First-principles data

monoclinic AlGaO3 (C2/c), +0.8% (001) biaxial strain / r²SCAN / largest Ga–ligand distance in the first coordination shell: 1.891 Å / out-of-plane strain ε⊥ for the (001) orientation: -0.618 %
GaAl3P2As2 (Amm2) / HSE / largest Ga–ligand distance in the first coordination shell: 2.446 Å
Ir2Ga5 (C2/c), -3% uniaxial strain along [010] / r²SCAN / largest Ga–ligand distance in the first coordination shell: 3.058 Å / average transverse strain: 0.756 %
monoclinic BGa2Mn2Y2 (C2/m), -1% (100) biaxial strain / r²SCAN / largest Ga–ligand distance in the first coordination shell: 2.595 Å / out-of-plane strain ε⊥ for the (100) orientation: 0.703 %
monoclinic Ga2SSb2Se5 (Cm), under uniaxial strain of -0.75% in the [001] direction / HSE06+D3 / largest Ga–ligand distance in the first coordination shell: 2.641 Å / average transverse strain: 0.125 %
orthorhombic ordered Ga0.625Al0.375P (Amm2), under uniaxial strain of -1% in the [001] direction / HSE / largest Ga–ligand distance in the first coordination shell: 2.367 Å / average transverse strain: 0.312 %
triclinic GaS2Se4Y3 (P1) / r²SCAN / largest Ga–ligand distance in the first coordination shell: 2.438 Å
monoclinic GaO5SrTa (C2/c), under uniaxial strain of +1.5% in the [010] direction / HSE / largest Ga–ligand distance in the first coordination shell: 1.851 Å / average transverse strain: -0.451 %